DFT results

r²SCAN+rVV10 gives the band of the Si-N stretch of N bonded to two C, Hf and Si (mixed with the skeletal bend at N bonded to two C, Hf and Si; symmetric Si-C stretch of CH3 bonded to Si; one mode per cell) at the reacting site after the step O-H* + SiMe2(NMe2)2 → O-SiMe2(NMe2)* + HNMe2 on hydroxylated (-111) surface of monoclinic HfO2 with 2.3 terminal OH/nm² and 2.3 bridging OH/nm² (1.3 nm² cell) (remark: the product may have lower forms) a d_avg of the bonds involved in the stretching mode of 1.818 Å, a bond-projected interatomic force constant in Cartesian coordinates of 11.8 eV/Å² and a relative weight of the specified vibration in the band of 30 %.
r²SCAN+rVV10 gives a Hf atom (in Cl3Hf; bonded to 3 Cl, and to O of the surface) of reacted HfCl4 (split into Cl3Hf (on O) and Cl (on Si)) on dried amorphous SiO2, with strained, exposed Si and 1.4 free OH per nm² (coverage 0.69 per nm²) (remark: one small patch, and a learned potential made the glass; the surface is metastable, as it has a lower form; other products may be lower) a length of the shortest hafnium–chlorine bond of 2.31 Å, a length of the longest hafnium–chlorine bond of 2.32 Å, an interatomic distance of the Hf-O bond (adsorbate to substrate) of 1.90 Å and a z coordinate relative to the highest non-hydrogen atom of the slab without adsorbate of 0.9 Å.
r²SCAN+rVV10 predicts that the reaction Ge2H6(g) + H* → GeH3* + GeH4(g) (exchange with a surface group; the molecule's Ge atom gives one of its own H atoms to the leaving group, and takes the surface's) at a surface Ge atom on Ge(111):H (1.25 nm² cell) (remark: the saddle covers only part of the step) has a lower bound on the imaginary frequency of the transition state of 278 cm-1.
r²SCAN+rVV10 gives wurtzite AlN co-doped with Zn (16.7% of cation sites) and Zr (16.7% of cation sites) ((0001) film at -1% biaxial strain, one quasi-random Al32Zn8Zr8N48 cell, single domain) (remark: this method missed its lab check) an out-of-plane d33,f of a substrate-clamped film of 6.27 pm/V.
optB88-vdW//rev-vdW-DF2 predicts that cyclo[CH(SiI3)CHCHCHCH] adsorbed on Co/Si-terminated CoSi(100) (remark: the same calculation in rev-vdW-DF2 missed its lab check on binding energies) has a harmonic free energy of adsorption at 10 Pa and 200 °C of -0.75 eV, a harmonic free energy of adsorption at 10 Pa and 300 °C of -0.43 eV and a harmonic free energy of adsorption at 10 Pa and 400 °C of -0.12 eV.
rev-vdW-DF2//r²SCAN+rVV10 gives the reaction O-H* + WF6 → O-WF5* + HF at a full inhibitor layer of bis(dimethylamino)dimethylsilane (bound by SiMe2(NMe2)2 + H* → SiC4H12N* + C2H7N; 1.8 per nm²), less one molecule per cell, on a-Al2O3 with an OH site density of 7.2 sites/nm² (1.11 nm² cell) (remark: not checked against measurements; one patch of a glass that a learned potential made; other bonds change too; the slab has a lower form) a reaction energy from the separated reactants to the adsorbed products of -1.63 eV and a reaction energy from the separated reactants to the separated products of -0.88 eV.
harmonic transition-state theory on r²SCAN+rVV10//rev-vdW-DF2 gives the reaction Ti(N(CH3)2)(Cp)* → Ti(N(CH3)2)* + (Cp)* on Si/Ti-terminated C54-TiSi2(131) (axes a < b < c) (remark: the same calculation in rev-vdW-DF2 missed its lab check on barriers; a much lower path may exist; the saddle is mainly another motion than the bond's breaking) a log10 of the forward rate constant in s⁻¹ at 200 °C of -9.9, a log10 of the forward rate constant in s⁻¹ at 300 °C of -5.7, a log10 of the forward rate constant in s⁻¹ at 400 °C of -2.8 and a log10(k_rev/s⁻¹) at 300 °C, per site at unit coverages of 2.8.
r2SCAN meta-GGA gives an O atom (bonded to 1 In, 2 Ga and 1 Zn; 3.75 Å from the defect) at an O vacancy (charge 0; the missing O was bonded to 1 In, 1 Ga and 1 Zn; nearest metals In at 1.4 Å, Ga at 1.6 Å, Zn at 2.3 Å, Zn at 2.8 Å and Zn at 3.0 Å) in amorphous InGaZnO4 (remark: such values missed their lab check; a learned potential made the glass) a C_Q(¹⁷O) of -3.32 MHz and an EFG asymmetry parameter η of 0.55.
LAK on r²SCAN geometries predicts that an O atom (bonded to 2 In and 2 Ga at 1.90 to 2.33 Å) in amorphous In-Ga-Zn oxide (In:Ga:Zn = 4:1:1) (defect-free, quenched sample 4) (remark: such values missed their lab check; a learned potential made the glass) has a C_Q(¹⁷O) of -2.30 MHz.
DFT (PBEsol) predicts that an ordered alloy with Si on 1 of 8 N sites in AlN (space group P63mc) (wurtzite structure, neutral Al8N7Si cell of symmetry P3m1, in tension along [0001], other stresses relaxed) has a true stress at 1% elongation of 2.77 GPa, a true stress at 2.5% elongation of 6.92 GPa, a true stress at 5% elongation of 13.6 GPa, a true stress at 7.5% elongation of 19.5 GPa, a true stress at 8.8% elongation of 22.0 GPa and a true stress at 10% elongation of 24.1 GPa.
HSE06 on r²SCAN geometries predicts that an O atom (bonded to 2 In and 2 Zn at 1.91 to 2.20 Å) in amorphous In-Zn oxide (In:Zn = 1:1) (defect-free, quenched sample 1) (remark: such values missed their lab check; a learned potential made the glass) has a C_Q(¹⁷O) of -2.43 MHz.
optB88-vdW//rev-vdW-DF2 predicts that the reaction SiOH* → OH* + Si* on Si-terminated tetragonal WSi2(112) (remark: not checked against measurements) has a reaction energy relative to isolated adsorbed species, without coadsorbate interactions of -0.60 eV.
HSE06 (partly with r²SCAN force constants) + T-matrix and Boltzmann transport gives Nb incorporated on the In sublattice in zinc blende InP (charge +2, no free-carrier scattering, 1e20 defects/cm³) (remark: the same calculation in r2SCAN missed its lab check on dopants that give free carriers; the defect's scattering is probably a little low; from a small supercell, whose images affect the defect strongly) a mean phonon-defect scattering rate at 0.5 THz (force-constant perturbation only) of 0.068 ns⁻¹, a mean phonon-defect scattering rate at 1 THz (force-constant perturbation only) of 1.8 ns⁻¹, a mean phonon-defect scattering rate at 1.5 THz (force-constant perturbation only) of 19 ns⁻¹, a mean phonon-defect scattering rate at 2 THz (force-constant perturbation only) of 54 ns⁻¹ and a mean phonon-defect scattering rate at 3 THz (force-constant perturbation only) of 58 ns⁻¹.
harmonic transition-state theory on r²SCAN+rVV10//rev-vdW-DF2 gives the decomposition of surface-bound RuH(PF2)(PF3) to surface-bound Ru(PF2)(PF3) and hydrogen adatom on Ru(0001) (remark: the same calculation in rev-vdW-DF2 missed its lab check on barriers) a log10 of the forward rate constant in s⁻¹ at 200 °C of 11.3, a log10 of the forward rate constant in s⁻¹ at 300 °C of 11.7, a log10 of the forward rate constant in s⁻¹ at 400 °C of 11.9 and a log10(k_rev/s⁻¹) at 300 °C, per site at unit coverages of 8.7.
r²SCAN+rVV10 on rescaled rev-vdW-DF2 geometries predicts that Si in place of one Ni atom 4.0 Å below the ferromagnetic Ni(111) surface (remark: the same calculation in rev-vdW-DF2 missed its lab check on pure metals) has a formation energy of substitutional Si on the Ni site, referenced to solid Si and ferromagnetic solid Ni of -1.54 eV.
RPBE//rev-vdW-DF2 predicts that WBr5* + Si(CH3)3* → WBr4* + SiBr(CH3)3* on W(110) (remark: this method puts whole depositions too far uphill) has a reaction energy relative to isolated adsorbed species, without coadsorbate interactions of 0.06 eV.